Computed values

[PBE+U] LiMg₆CrO₈ [P4/mmm, #123]: net moment = 0.19 μB per atom